We ran DFT-r2SCAN on Bi migration by the vacancy mechanism in Ni2Al3 [P-3m1] (on Al's site, paired with a vacancy of Al) (remark: this method missed its lab check; an upper bound) and found that its diffusion activation energy at constant vacancy concentration is 0.64 eV.